Computed values

When the gas-phase reaction MgClI → MgCl + I is calculated with PBE0-D3(BJ), the Mg-I distance to the leaving ligand in the reactant is 2.524 Å, the total Wiberg-Mayer bond order to the leaving ligand is 0.52, the relaxed force constant of the bond that breaks is 145 N/m, the Bader charge on the leaving ligand in the reactant is -0.80 e and the electronic dissociation energy to unrelaxed fragments is 353 kJ/mol.